{"formula": "InGaZnO4 in the amorphous phase", "case": "O atom (bonded to 1 In, 1 Ga and 2 Zn; 3.34 Å from the defect) at an O vacancy holding one H (charge +1; as H on metal; the missing O was bonded to 1 In, 1 Ga and 1 Zn; nearest metals Ga at 1.7 Å, Zn at 2.1 Å, In at 2.3 Å, Zn at 2.8 Å and Zn at 3.0 Å)", "xc": "r²SCAN", "remark": "not checked against measurements; a learned potential made the glass; without the cell's charged background, about 0.2 eV higher per unit of positive charge; with the core hole its sign may differ", "initial-state O 1s binding energy relative to the average for oxygen in the defect-free film [eV]": 0.75, "O 1s binding energy shift in the initial-state approximation, relative to the same atom without the defect [eV]": 0.39}